First-principles data

With DFT-HSE06, we obtain for a Mo interstitial defect (Mo_i) in monoclinic hafnium(IV) oxide [P21/c] (spin-polarized, total moment 1 μB at charge state +5 and 2 μB at charge state +4) (remark: the spin is unsure; an unsure charge correction; the host also self-traps holes; such barriers missed their lab check, and real ones can be far lower) a height of the crossing point above the initial-state minimum in the configuration coordinate diagram, hole capture at q = +4 of 0.04 eV and a hole capture barrier from Marcus theory (initial charge state +4) of 0.03 eV.
With PBE0-D3(BJ)/SMD//B3LYP-D4, we obtain for the cleavage of the Ge–Sn bond by aqueous OH⁻ in the GeF3-SnH3 cluster model of GeSn (microsolvated by 3 extra waters, 1 mol/L etchant, associative route) (remark: this method missed its lab check; the change with temperature is unreliable) a log10 of the Eyring rate constant per bond (s⁻¹) at 80 °C and 1 M etchant of -2.2.